| Compound | Symmetry | Method | Calculated minimum vertical band gap [eV] |
|---|---|---|---|
| Li2LaBiS4 | C2/m | PBE0@PBE | 3.696 |